DFT results

Task: estimate the rigid-ion Morse (force field) result for bridgmanite (MgSiO3) in Pnma.
Answer: relative total energy (C2/m phase taken as zero) -96.79 meV/atom

Task: estimate the DFT (PBEsol) result for Cr2ZrCN2 in I4mm (-2.4% biaxial strain in the (001) plane).
Answer: net spin moment 0.5 Bohr magnetons per atom